| formula | symmetry | case | functional | remark | result |
|---|---|---|---|---|---|
| CaZn2GaAl | - | (100) film, about 10 Å thick ({100} on the underlying tetragonal axes), with Cd for the outermost Al | GGA-PBEsol | - | vacuum work function 3.93 eV |
| RhNiCuZn | F-43m | (110) surface, 4.1 Å film | GGA-PBEsol | - | density of states within about 0.2 eV of the Fermi energy 1.363 states/eV per atom; spin polarization near the Fermi level -49.03 %; largest on-site spin moment 0.481 μB |
| InB4N4P | R3m | neutral N-on-P antisite, 40-atom cell | LDA | - | density of states within about 0.4 eV of the Fermi energy 0.134 states/eV per atom |
| Pd6 W1 Zn1 | P4/mmm | neutral $\mathrm{V_{Zn}}$, 32-atom host supercell | HSEsol | - | density of states within about 0.4 eV of the Fermi energy 0.256 states/eV per atom |
| Ni1 S4 V2 | P$\bar{1}$ | - | optB88-vdW | - | density of states within about 0.4 eV of the Fermi energy 0.720 states/eV per atom |
| At1 Cd4 Cl7 | P1 | - | HISS+SOC | - | calculated energy gap 3.40 eV |
| Pb2 Se1 Sn2 Te3 (010) surface | C2/m | 6.7 Å thick | PET-OMat-S (machine-learned potential) | - | surface energy 0.40 J/m2 |
| Pt4NiAg | P4/mmm | (110) surface, 7.8 Å film | HSE03 | - | calculated energy gap 0.00 eV |
| As2 Ga1 In5 N4 | Cm | - | r2SCAN+SOC | - | density of states within about 0.4 eV of the Fermi energy 0.063 states/eV per atom |
| Cd2 Mg1 Se5 Zn2 | R3m | neutral $\mathrm{V_{Cd}}$ (site 1 of 2), 40-atom host supercell | HSE06 | doubtful: the run may have ended in a false, metastable or unconverged electronic or spin state | calculated largest spacing between adjacent energy levels near the Fermi level 1.907 eV; calculated HOMO-LUMO energy gap ΔE$_{HL}$ 0.000 eV |
| LT-TiPtGe | - | $\mathrm{Sr_{Ti}}$, 1 out of 8 | MACE-MPA-0+D3(BJ) (machine-learned potential) | - | substitutional energy 2.11 eV |
| Bi1 Cu1 Sn1 Te3 (010) surface | P2$_1$/m | 4.2 Å thick | sX-LDA | - | calculated energy gap 1.19 eV |